Simulation summary

* o-HfO$_2$ (Pca2$_1$), vacancy-hydrogen pair (v$_{\mathrm{O}}$–H$_{\mathrm{i}}$), charge -3, at a 3-fold site of O, C1 symmetry: DFT-r2SCAN (remark: the structure may be metastable in r2SCAN) average H–Hf bond length over 2 bonds to the defect H 1.897 Å, total spin moment m$_{spin}$ 0 Bohr magnetons